Crystal; Case; Theory; Remark; Result
an N vacancy with added S near the interface of SiO2 on Si3N4; 1.1 Å into the amorphous SiO2 from interface 1; r²SCAN; "one site in one model; a metastable level in HSE06; the same calculation in HSE06 missed its lab check"; "E_t − E_v (+1/0), a-Si3N4 1.99 eV; E_t − E_v (0/-1), a-Si3N4 2.01 eV"
near-interfacial H_i defect in an a-Al2O3/a-Si3N4 stack; host a-Si3N4, depth from interface 2: 2.4 Å, bonded neighbors: 1 N at q = +1, 1 Si at q = -1; HISS; "one site in one model; a metastable level in HSE06; not converged with the cell's size; its depth differs with its charge; the same calculation in HSE06 missed its lab check"; E_t − E_v (+1/0), a-Si3N4 4.99 eV
V_N defect in the interface region of Si3N4 on GaN(1-100); distance from interface 2 into GaN = 1.6 Å, 4 bonds to Ga; HSE; "one site in one model; this method missed its lab check"; "E_t − E_v (0/-1), a-Si3N4 1.92 eV; E_CBM(a-Si3N4) − ε(0/-1) 2.52 eV"